formula  space group  system  theory  calculated E$_{g}$ (direct) [eV]
C$_{6}$H$_{6}$F$_{8}$O$_{6}$  C2/c  at 2 GPa  DD-r2SCANH  9.622
C$_{16}$H$_{4}$Cl$_{4}$N$_{4}$  P$\bar{1}$  -0.5% biaxial strain in the (010) plane  rVV10  1.582